Within rev-vdW-DF2, the reaction Ru(CH2CHCHCH2)(PhEt)* → Ru(CH2CHCHCH2)* + PhEt* on Ru(0001) precovered with 7.5 CO per nm² (1.59 nm² cell, PhEt: ethylbenzene) (remark: this method missed its lab check on clean surfaces' barriers) is found to have an apparent activation energy relative to the gas-phase reactant of -1.83 eV and a transition-state destabilization relative to the clean surface, both energies referenced to the gas (positive = less stable) of 1.44 eV.

Within rev-vdW-DF2, the reaction AlH3(N(CH3)3)* → AlH2(N(CH3)3)* + H* on Rh(111) precovered with 2.5 Me-amd per nm² (1.57 nm² cell, Me-amd: N,N'-dimethylacetamidinate) (remark: this method missed its lab check on clean surfaces' barriers) is found to have an apparent activation energy relative to the gas-phase reactant of -3.09 eV.

MoO2I2* dissociation to MoOI2* + O* on Al/Mo(110) with 14.3 Al atoms/nm² (A = 1.12 nm²) was studied in optB88-vdW//rev-vdW-DF2 (remark: the same calculation in rev-vdW-DF2 missed its lab check on clean surfaces' barriers), where its apparent activation energy relative to the gas-phase reactant equals -3.76 eV and its transition-state destabilization relative to the clean surface, both energies referenced to the gas (positive = less stable) equals 1.98 eV.

N2H4* dissociation to NH2NH* + H* on Cl/Ir(111) with 7.8 Cl atoms/nm² (A = 1.03 nm²) was studied in r²SCAN+rVV10//rev-vdW-DF2 (remark: the same calculation in rev-vdW-DF2 missed its lab check on clean surfaces' barriers; the barrier may be too high, as the path starts above the reactants' lowest state; the layer rearranges into a higher form than its reference, and a lower one may exist; the search may have missed a lower arrangement of the layer; any barrier to entering the layer is left out), where its apparent activation energy relative to the gas-phase reactant equals -0.65 eV.